Calculated properties

HSE06 run on Al3Sb2P (I-4m2), (100) surface, 8.5-Å-thick slab finished: theoretical minimum direct band gap = 1.560 eV